Computed values

| compound | space group | theory | mean atomic volume [Å³ per atom] |
|---|---|---|---|
| MgNb2Ru3 | P4/mmm | r2SCAN meta-GGA | 15.7 |
| NaHgOsO4 | Cmcm | r2SCAN+rVV10 | 19.0 |
| NaAg5Cl8 | I-4 | r2SCAN+rVV10 | 21.3 |
| CaHfTi2O7 | P-1 | r2SCAN meta-GGA | 11.4 |
| Tl5GaF8 | F-43m | r2SCAN meta-GGA | 22.7 |
| SrNb5O13 | Pbcm | r2SCAN meta-GGA | 13.1 |
| YI2F | Immm | r2SCAN+rVV10 | 33.8 |
| LiEuErS3 | C2/m | r2SCAN meta-GGA | 21.5 |